Simulation summary

r²SCAN run on Ge9Si7 [Pmm2] finished: unit cell dimension a = 3.935 Å, b-axis lattice constant = 3.936 Å, c-axis length = 22.24 Å
r2SCAN+rVV10 run on Cu2CoTi3S8 [R-3m, rhombohedral], substitutional Br on the S site (next to 1 Cu and 3 Ti), 1/16 substitution (remark: doubtful: it includes the strain energy of another functional's geometry) finished: substitutional energy = 0.24 eV
r²SCAN run on beta-FeSi2, substitutional Au on the Fe site (site 2 of 2), 1/8 substitution finished: substitutional energy = 2.87 eV
LDA run on LaIr4Ge6(001) [I-42m, tetragonal], slab thickness = 4.5 Å (remark: doubtful: it includes the strain energy of another functional's geometry) finished: surface energy per unit area = 1.47 J m-2
HSE run on Nb3In [Pm-3n], Fe substituting for Nb, 1 in 24 finished: substitutional energy = 0.08 eV
HSEsol run on ordered MgIn0.5Ga0.5 [P4/mmm, tetragonal], substitutional Zn on the In site, 25% Zn-doped finished: N(E) within ~0.4 eV of E_F = 0.295 states/eV per atom
vdW-DF3-opt2 run on Zr3Ti3Au2 [Pmm2], neutral Au vacancy (site 2 of 2), 32-atom cell finished: N(E) within ~0.4 eV of E_F = 1.210 states/eV per atom
r²SCAN run on Ti5RhPd4(101) [P4/mmm, tetragonal], slab thickness = 8.4 Å finished: N(E) within ~0.2 eV of E_F = 1.099 states/eV per atom
GGA-PBEsol run on La2Ir3PtSn4 [P-4m2, tetragonal], neutral Sn monovacancy (site 3 of 3), 30-atom simulation cell finished: N(E) within ~0.4 eV of E_F = 0.648 states/eV per atom
r²SCAN run on Ti3CrCN3 [R3m], neutral N vacancy (site 2 of 3), 32-atom cell, from the pure elements (remark: doubtful: it includes the strain energy of another functional's geometry) finished: formation enthalpy = 2.51 eV
rigid-ion Morse (force field) run on TiGeO4(100) [C2/m, monoclinic], slab thickness = 14.0 Å finished: surface energy per unit area = 1.39 J m-2
HSE run on NbMo2ReTe8 [Pmm2], Bi substituting for Te (site 4 of 4), 1 in 32 finished: calculated largest spacing between adjacent energy levels near the Fermi level = 0.670 eV, calculated gap between the highest occupied and lowest unoccupied levels = 0.000 eV